Calculated properties

With binary-encounter-Bethe (BEB) theory on G0W0 levels//ωB97X-D3(BJ), we obtain for gaseous SiFBr3 (name: tribromofluorosilane) (remark: not checked against measurements) a Maxwellian electron-impact ionization rate coefficient at Te = 2 eV of 3.2e-16 m³/s, a Maxwellian electron-impact ionization rate coefficient at Te = 3 eV of 3.1e-15 m³/s, a Maxwellian electron-impact ionization rate coefficient at Te = 5 eV of 2.1e-14 m³/s and a Maxwellian electron-impact ionization rate coefficient at Te = 10 eV of 1.1e-13 m³/s.

With binary-encounter-Bethe (BEB) theory on G0W0 levels//ωB97X-D3(BJ), we obtain for gaseous SiCl3(iPr-amd) (name: trichloro(N,N'-diisopropylacetamidinato)silane) (remark: not checked against measurements) a Maxwellian electron-impact ionization rate coefficient at Te = 2 eV of 8.4e-16 m³/s, a Maxwellian electron-impact ionization rate coefficient at Te = 3 eV of 7.3e-15 m³/s, a Maxwellian electron-impact ionization rate coefficient at Te = 5 eV of 5.1e-14 m³/s and a Maxwellian electron-impact ionization rate coefficient at Te = 10 eV of 2.7e-13 m³/s.

With binary-encounter-Bethe (BEB) theory on G0W0 levels//ωB97X-D3(BJ), we obtain for gaseous COBr (name: bromooxocarbon) (remark: not checked against measurements) a Maxwellian electron-impact ionization rate coefficient at Te = 2 eV of 1.6e-16 m³/s, a Maxwellian electron-impact ionization rate coefficient at Te = 3 eV of 1.4e-15 m³/s, a Maxwellian electron-impact ionization rate coefficient at Te = 5 eV of 9.5e-15 m³/s and a Maxwellian electron-impact ionization rate coefficient at Te = 10 eV of 5e-14 m³/s.

Calculations on gaseous SbO(OH) (name: hydroxooxoantimony) with binary-encounter-Bethe (BEB) theory on G0W0 levels//ωB97X-D3(BJ) (remark: not checked against measurements) yield a Maxwellian electron-impact ionization rate coefficient at Te = 2 eV of 1.8e-16 m³/s, a Maxwellian electron-impact ionization rate coefficient at Te = 3 eV of 1.6e-15 m³/s, a Maxwellian electron-impact ionization rate coefficient at Te = 5 eV of 1.1e-14 m³/s and a Maxwellian electron-impact ionization rate coefficient at Te = 10 eV of 5.5e-14 m³/s.

With binary-encounter-Bethe (BEB) theory on G0W0 levels//ωB97X-D3(BJ), we obtain for gaseous Ni(CO)2(py) (name: dicarbonyl(pyridine)nickel) (remark: not checked against measurements) a Maxwellian electron-impact ionization rate coefficient at Te = 2 eV of 1.2e-15 m³/s, a Maxwellian electron-impact ionization rate coefficient at Te = 3 eV of 6.6e-15 m³/s, a Maxwellian electron-impact ionization rate coefficient at Te = 5 eV of 3.4e-14 m³/s and a Maxwellian electron-impact ionization rate coefficient at Te = 10 eV of 1.6e-13 m³/s.

With binary-encounter-Bethe (BEB) theory on G0W0 levels//ωB97X-D3(BJ), we obtain for gaseous NiF (name: nickel monofluoride) (remark: not checked against measurements) a Maxwellian electron-impact ionization rate coefficient at Te = 2 eV of 2e-16 m³/s, a Maxwellian electron-impact ionization rate coefficient at Te = 3 eV of 1.4e-15 m³/s, a Maxwellian electron-impact ionization rate coefficient at Te = 5 eV of 8.2e-15 m³/s and a Maxwellian electron-impact ionization rate coefficient at Te = 10 eV of 3.9e-14 m³/s.

With binary-encounter-Bethe (BEB) theory on G0W0 levels//ωB97X-D3(BJ), we obtain for gaseous AsHPh (name: hydrido(phenyl)arsenic) (remark: not checked against measurements) a Maxwellian electron-impact ionization rate coefficient at Te = 2 eV of 8.7e-16 m³/s, a Maxwellian electron-impact ionization rate coefficient at Te = 3 eV of 5.7e-15 m³/s, a Maxwellian electron-impact ionization rate coefficient at Te = 5 eV of 3.2e-14 m³/s and a Maxwellian electron-impact ionization rate coefficient at Te = 10 eV of 1.5e-13 m³/s.

With binary-encounter-Bethe (BEB) theory on G0W0 levels//ωB97X-D3(BJ), we obtain for gaseous CuF2 (name: copper difluoride) (remark: not checked against measurements) a Maxwellian electron-impact ionization rate coefficient at Te = 2 eV of 2.4e-17 m³/s, a Maxwellian electron-impact ionization rate coefficient at Te = 3 eV of 3.5e-16 m³/s, a Maxwellian electron-impact ionization rate coefficient at Te = 5 eV of 3.6e-15 m³/s and a Maxwellian electron-impact ionization rate coefficient at Te = 10 eV of 2.5e-14 m³/s.

Calculations on gaseous AlCl(OEt) (name: chloro(ethoxo)aluminium) with binary-encounter-Bethe (BEB) theory on G0W0 levels//ωB97X-D3(BJ) (remark: not checked against measurements) yield a Maxwellian electron-impact ionization rate coefficient at Te = 2 eV of 3.7e-16 m³/s, a Maxwellian electron-impact ionization rate coefficient at Te = 3 eV of 3e-15 m³/s, a Maxwellian electron-impact ionization rate coefficient at Te = 5 eV of 1.9e-14 m³/s and a Maxwellian electron-impact ionization rate coefficient at Te = 10 eV of 1e-13 m³/s.

With binary-encounter-Bethe (BEB) theory on G0W0 levels//ωB97X-D3(BJ), we obtain for gaseous BOF2 (name: difluorooxoboron) (remark: not checked against measurements) a Maxwellian electron-impact ionization rate coefficient at Te = 2 eV of 9.5e-18 m³/s, a Maxwellian electron-impact ionization rate coefficient at Te = 3 eV of 1.8e-16 m³/s, a Maxwellian electron-impact ionization rate coefficient at Te = 5 eV of 2.3e-15 m³/s and a Maxwellian electron-impact ionization rate coefficient at Te = 10 eV of 2e-14 m³/s.

With binary-encounter-Bethe (BEB) theory on G0W0 levels//ωB97X-D3(BJ), we obtain for gaseous OsF6 (name: osmium hexafluoride) (remark: not checked against measurements) a Maxwellian electron-impact ionization rate coefficient at Te = 2 eV of 2.9e-17 m³/s, a Maxwellian electron-impact ionization rate coefficient at Te = 3 eV of 4.8e-16 m³/s, a Maxwellian electron-impact ionization rate coefficient at Te = 5 eV of 5.6e-15 m³/s and a Maxwellian electron-impact ionization rate coefficient at Te = 10 eV of 4.6e-14 m³/s.

With binary-encounter-Bethe (BEB) theory on G0W0 levels//ωB97X-D3(BJ), we obtain for gaseous MgCl(OEt) (name: chloro(ethoxo)magnesium) (remark: not checked against measurements) a Maxwellian electron-impact ionization rate coefficient at Te = 2 eV of 3.2e-16 m³/s, a Maxwellian electron-impact ionization rate coefficient at Te = 3 eV of 2.8e-15 m³/s, a Maxwellian electron-impact ionization rate coefficient at Te = 5 eV of 1.9e-14 m³/s and a Maxwellian electron-impact ionization rate coefficient at Te = 10 eV of 9.9e-14 m³/s.

Calculations on gaseous S(O)H2 (name: dihydridooxosulfur) with binary-encounter-Bethe (BEB) theory on G0W0 levels//ωB97X-D3(BJ) (remark: not checked against measurements) yield a Maxwellian electron-impact ionization rate coefficient at Te = 2 eV of 1.2e-16 m³/s, a Maxwellian electron-impact ionization rate coefficient at Te = 3 eV of 1e-15 m³/s, a Maxwellian electron-impact ionization rate coefficient at Te = 5 eV of 6.9e-15 m³/s and a Maxwellian electron-impact ionization rate coefficient at Te = 10 eV of 3.8e-14 m³/s.

Calculations on gaseous Si2 (name: disilicon) with binary-encounter-Bethe (BEB) theory on G0W0 levels//ωB97X-D3(BJ) (remark: not checked against measurements) yield a Maxwellian electron-impact ionization rate coefficient at Te = 2 eV of 1.1e-15 m³/s, a Maxwellian electron-impact ionization rate coefficient at Te = 3 eV of 6.2e-15 m³/s, a Maxwellian electron-impact ionization rate coefficient at Te = 5 eV of 2.7e-14 m³/s and a Maxwellian electron-impact ionization rate coefficient at Te = 10 eV of 9.8e-14 m³/s.

Calculations on gaseous CoCp(chd) (name: (1,3-cyclohexadiene)(cyclopentadienyl)cobalt) with binary-encounter-Bethe (BEB) theory on G0W0 levels//ωB97X-D3(BJ) (remark: not checked against measurements) yield a Maxwellian electron-impact ionization rate coefficient at Te = 2 eV of 1.5e-15 m³/s, a Maxwellian electron-impact ionization rate coefficient at Te = 3 eV of 9.3e-15 m³/s, a Maxwellian electron-impact ionization rate coefficient at Te = 5 eV of 5e-14 m³/s and a Maxwellian electron-impact ionization rate coefficient at Te = 10 eV of 2.3e-13 m³/s.

Calculations on gaseous Zr(SH)2 (name: bis(sulfanyl)zirconium) with binary-encounter-Bethe (BEB) theory on G0W0 levels//ωB97X-D3(BJ) (remark: not checked against measurements; a ground state's spin is unsure) yield a Maxwellian electron-impact ionization rate coefficient at Te = 2 eV of 1.4e-15 m³/s, a Maxwellian electron-impact ionization rate coefficient at Te = 3 eV of 7.6e-15 m³/s, a Maxwellian electron-impact ionization rate coefficient at Te = 5 eV of 3.6e-14 m³/s and a Maxwellian electron-impact ionization rate coefficient at Te = 10 eV of 1.4e-13 m³/s.

Calculations on gaseous ScCl2(SMe) (name: dichloro(methanethiolato)scandium) with binary-encounter-Bethe (BEB) theory on G0W0 levels//ωB97X-D3(BJ) (remark: not checked against measurements) yield a Maxwellian electron-impact ionization rate coefficient at Te = 2 eV of 5e-16 m³/s, a Maxwellian electron-impact ionization rate coefficient at Te = 3 eV of 4.2e-15 m³/s, a Maxwellian electron-impact ionization rate coefficient at Te = 5 eV of 2.7e-14 m³/s and a Maxwellian electron-impact ionization rate coefficient at Te = 10 eV of 1.3e-13 m³/s.

With binary-encounter-Bethe (BEB) theory on G0W0 levels//ωB97X-D3(BJ), we obtain for gaseous Ru(C4H6)(CO)3 (name: (butadiene)tricarbonylruthenium) (remark: not checked against measurements) a Maxwellian electron-impact ionization rate coefficient at Te = 2 eV of 8.6e-16 m³/s, a Maxwellian electron-impact ionization rate coefficient at Te = 3 eV of 5.9e-15 m³/s, a Maxwellian electron-impact ionization rate coefficient at Te = 5 eV of 3.4e-14 m³/s and a Maxwellian electron-impact ionization rate coefficient at Te = 10 eV of 1.7e-13 m³/s.

With binary-encounter-Bethe (BEB) theory on Hartree-Fock orbitals with an ωB97M-V threshold, we obtain for gaseous MnBr(CO)5 (name: bromopentacarbonylmanganese) (remark: not checked against measurements; its ionization threshold is unsure) a Maxwellian electron-impact ionization rate coefficient at Te = 2 eV of 5.7e-16 m³/s.

Calculations on gaseous InBr3 (name: indium tribromide) with binary-encounter-Bethe (BEB) theory on G0W0 levels//ωB97X-D3(BJ) (remark: not checked against measurements) yield a Maxwellian electron-impact ionization rate coefficient at Te = 2 eV of 4.7e-16 m³/s, a Maxwellian electron-impact ionization rate coefficient at Te = 3 eV of 4.1e-15 m³/s, a Maxwellian electron-impact ionization rate coefficient at Te = 5 eV of 2.7e-14 m³/s and a Maxwellian electron-impact ionization rate coefficient at Te = 10 eV of 1.3e-13 m³/s.

With binary-encounter-Bethe (BEB) theory on G0W0 levels//ωB97X-D3(BJ), we obtain for gaseous Al(vinyl)Cl2 (name: dichloro(vinyl)aluminium) (remark: not checked against measurements) a Maxwellian electron-impact ionization rate coefficient at Te = 2 eV of 2.7e-16 m³/s, a Maxwellian electron-impact ionization rate coefficient at Te = 3 eV of 2.6e-15 m³/s, a Maxwellian electron-impact ionization rate coefficient at Te = 5 eV of 1.9e-14 m³/s and a Maxwellian electron-impact ionization rate coefficient at Te = 10 eV of 1e-13 m³/s.

With binary-encounter-Bethe (BEB) theory on G0W0 levels//ωB97X-D3(BJ), we obtain for gaseous BH(OEt) (name: ethoxohydridoboron) (remark: not checked against measurements) a Maxwellian electron-impact ionization rate coefficient at Te = 2 eV of 3e-16 m³/s, a Maxwellian electron-impact ionization rate coefficient at Te = 3 eV of 2e-15 m³/s, a Maxwellian electron-impact ionization rate coefficient at Te = 5 eV of 1.2e-14 m³/s and a Maxwellian electron-impact ionization rate coefficient at Te = 10 eV of 6.4e-14 m³/s.

With binary-encounter-Bethe (BEB) theory on G0W0 levels//ωB97X-D3(BJ), we obtain for gaseous HfHCl (name: chlorohydridohafnium) (remark: not checked against measurements; spin-contaminated) a Maxwellian electron-impact ionization rate coefficient at Te = 2 eV of 9.9e-16 m³/s, a Maxwellian electron-impact ionization rate coefficient at Te = 3 eV of 5.2e-15 m³/s, a Maxwellian electron-impact ionization rate coefficient at Te = 5 eV of 2.4e-14 m³/s and a Maxwellian electron-impact ionization rate coefficient at Te = 10 eV of 9.3e-14 m³/s.

Calculations on gaseous TiCl3(OMe) (name: trichloro(methoxo)titanium) with binary-encounter-Bethe (BEB) theory on G0W0 levels//ωB97X-D3(BJ) (remark: not checked against measurements) yield a Maxwellian electron-impact ionization rate coefficient at Te = 2 eV of 2.9e-16 m³/s, a Maxwellian electron-impact ionization rate coefficient at Te = 3 eV of 3e-15 m³/s, a Maxwellian electron-impact ionization rate coefficient at Te = 5 eV of 2.2e-14 m³/s and a Maxwellian electron-impact ionization rate coefficient at Te = 10 eV of 1.2e-13 m³/s.